{"formula": "monoclinic strontium disulfide (SrS2)", "sg": "C2/c, no. 15", "case": "(010) slab, thickness t = 4.5 Å", "xc": "HSE06 hybrid DFT", "avg. NN distance rNN [Å]": 2.348, "slab thickness d between the centres of the outermost atoms [Å]": 3.445, "closest atom–atom distance [Å]": 2.099}
{"formula": "Ge4Si3C", "sg": "Cm", "xc": "r2SCAN meta-GGA", "V/N [Å3/atom]": 19}
{"formula": "tetragonal Ca-Mg-Cu compound CaMgCu", "sg": "P4/nmm, no. 129", "case": "(100) slab, thickness t = 8.5 Å", "xc": "PET-OMat-S (machine-learned potential)", "surface energy σ [J/m²]": 0.7}
{"formula": "Hf-Zr-Ag compound HfZr2Ag", "case": "slab model of the (110) surface, ~9 Å thick, outermost Zr replaced by Nb", "xc": "HSE06 hybrid DFT", "WF [eV]": 3.7}
{"formula": "cupric molybdate-III", "case": "(010) slab, thickness t = 14.5 Å", "xc": "HSE06 hybrid DFT", "remark": "not the ground state", "conduction band minimum below the vacuum level [eV]": 5.3}
{"formula": "K2PbZrTe4", "sg": "P2/m", "xc": "DD-r2SCANH", "calculated widest band gap in the vicinity of the Fermi level [eV]": 0.964, "calculated highest occupied to lowest unoccupied eigenvalue gap [eV]": 0.964}
{"formula": "Mn4GeS8", "sg": "F-43m", "case": "(001) surface, 9.3 Å film", "xc": "SevenNet-0 (machine-learned potential)", "surface energy σ [J/m²]": 0.1}
{"formula": "orthorhombic CdZn4S2Se3", "sg": "Imm2, no. 44", "case": "(100) slab, thickness t = 5.9 Å", "xc": "PET-OMat-S (machine-learned potential)", "surface energy σ [J/m²]": 0.3}